First-principles data

[r²SCAN] GaIrNi (C2/m, monoclinic): D_calc = 13.76 g/cm3, formation energy with respect to competing phases = 17 meV/atom, cohesive energy (E_coh) = 5.16 eV atom⁻¹, DOS at the Fermi level = 0.45 per eV per atom
[r²SCAN] GaCo₂Nd₂ (Immm, orthorhombic): D_calc = 7.79 g/cm3, formation energy with respect to competing phases = 85 meV/atom, DOS at the Fermi level = 0.51 per eV per atom
[r²SCAN] chalcopyrite CdSnP2 (I-42d): D_calc = 4.77 g/cm3, formation energy with respect to competing phases = -27 meV/atom, cohesive energy (E_coh) = 2.95 eV atom⁻¹; vs expt.: density 4.853 g/cm³ (chalcopyrite, X-ray)
[r²SCAN] Sc4GaTe3 (P2/c): D_calc = 5.32 g/cm3, formation energy with respect to competing phases = 29 meV/atom, cohesive energy (E_coh) = 4.39 eV atom⁻¹, DOS at the Fermi level = 0.37 per eV per atom
[r²SCAN] half-Heusler TiPtSn (F-43m): D_calc = 10.14 g/cm3, formation energy with respect to competing phases = -259 meV/atom, cohesive energy (E_coh) = 5.48 eV atom⁻¹
[r²SCAN] Pt₃Sb (I4/mmm, tetragonal): D_calc = 17.46 g/cm3, formation energy with respect to competing phases = 79 meV/atom, cohesive energy (E_coh) = 5.08 eV atom⁻¹, DOS at the Fermi level = 0.13 per eV per atom
[r2SCAN+rVV10] Au₂BaGeSe₄ (C222₁, orthorhombic): D_calc = 7.07 g/cm3, formation energy with respect to competing phases = -4 meV/atom, cohesive energy (E_coh) = 3.88 eV atom⁻¹
[r2SCANh] RhSc₇Au₈S₁₆ (R3̄m, rhombohedral): D_calc = 5.87 g/cm3, formation energy with respect to competing phases = 34 meV/atom
[r²SCAN] CuCo₈Hf₃ (R3m, rhombohedral): D_calc = 11.28 g/cm3, formation energy with respect to competing phases = 38 meV/atom, cohesive energy (E_coh) = 5.27 eV atom⁻¹, DOS at the Fermi level = 0.94 per eV per atom
[r2SCAN+rVV10] InPr₂Te (R3̄m, rhombohedral): D_calc = 6.61 g/cm3, formation energy with respect to competing phases = 84 meV/atom, DOS at the Fermi level = 0.48 per eV per atom
[r²SCAN] MgFeGaO4 (Imma): D_calc = 4.80 g/cm3, formation energy with respect to competing phases = 59 meV/atom, cohesive energy (E_coh) = 5.12 eV atom⁻¹
[r²SCAN] Ag₃Pt₁₂Ta (P4/mmm, tetragonal): D_calc = 18.91 g/cm3, formation energy with respect to competing phases = 64 meV/atom, cohesive energy (E_coh) = 5.49 eV atom⁻¹, DOS at the Fermi level = 0.85 per eV per atom
[r²SCAN] CdMg₅O₆ (C2/m, monoclinic): D_calc = 4.56 g/cm3, formation energy with respect to competing phases = 55 meV/atom, cohesive energy (E_coh) = 4.85 eV atom⁻¹
[r²SCAN] aluminate sodalite Al₆Ca₄O₁₂Te: D_calc = 2.78 g/cm3, formation energy with respect to competing phases = -5 meV/atom, cohesive energy (E_coh) = 6.09 eV atom⁻¹
[r²SCAN] PtTiSi (Pnma, orthorhombic): D_calc = 10.17 g/cm3, formation energy with respect to competing phases = -128 meV/atom, cohesive energy (E_coh) = 6.08 eV atom⁻¹, DOS at the Fermi level = 0.14 per eV per atom
[r2SCAN+rVV10] C₆H₁₄O₄N₄S (C2/c, monoclinic): D_calc = 1.65 g/cm3, formation energy with respect to competing phases = 143 meV/atom, cohesive energy (E_coh) = 4.33 eV atom⁻¹